Simulation summary

Formula, Symmetry, System, Method, Remark, Maximum host-atom displacement Δr_max [angstrom]
Co6NiSi7, C2/m, "neutral B interstitial, 28-atom cell", DFT-PBEsol, -, 0.841
Sc2Se, P-3m1, "neutral H interstitial, 27-atom cell", DFT-r2SCAN, -, 0.038
In2Ga6As3Sb5, "Fmm2, #42", "Sb_i^0, 32-atom cell", DFT-r2SCAN, -, 1.552
MnZnSnSe4, "Imma, #74", "Se_i^0, 28-atom cell", DFT-r2SCAN, -, 1.266
Zr2FeAl3, R-3m, "neutral Fe vacancy, 24-atom cell", DFT-r2SCAN, -, 0.070
Cs2MgCrH6, P-3m1, "neutral Cs interstitial, 30-atom cell", DFT-r2SCAN, -, 1.384
Fe3CoSi4, R3, "neutral Si-on-Co antisite, 32-atom cell", DFT-PBEsol, -, 0.151
SrClBr, "P4/nmm, #129", "Br_i^0, 24-atom cell", DFT-r2SCAN, -, 0.159
α-CTa2, -, "B_i^0, 27-atom cell", DFT-r2SCAN, -, 0.136
CaAg4P2, "Cmmm, #65", "v_Ag^0 (12-fold site), 35-atom cell", DFT-PBEsol, -, 0.127
Zr2Pt3Si4, "P2_1/c, #14", "v_Si^0 (11-fold site), 36-atom cell", DFT-r2SCAN, "doubtful: the cells may differ in a second way, such as a distortion that only some of them made, so their differences needn't come from the stated change", 0.237
NaC2O2, "P2_1/c, #14", "v_C^0 (site 1 of 2), 40-atom cell", DFT-r2SCAN, -, 1.040